DFT results

hexagonal 4H-SiC grown at T = 2075 °C (anion share 0.9) and doped to 10^19.95 cm⁻³ with aluminum and to 10^20.7 cm⁻³ with germanium by VASP (PBEsol with hybrid band edges) => log10 hole carrier concentration (cm-3) 18.11, acceptor binding energy 0.354 eV, log10 of the compensating charge density in e/cm³ 17.47, supersaturation expressed as a chemical potential difference 0.0480 eV
SiGe:Ga (20% Ge, N_Ga = 10^19.4 cm⁻³, T_growth = 650 °C) by HSE (25% exact exchange in Si, 33% in Ge) defect energies with mass action => log10 hole carrier concentration (cm-3) 19.40, supersaturation expressed as a chemical potential difference 0.0716 eV